Simulation summary

Formula & Symmetry & Case & Method & Calculated band gap [eV] \\
\hline
K$_{2}$LaYO$_{4}$ & P2/m & +1.12% shear strain between [010] and [001] & hybrid DFT (HSE06) & 5.08 \\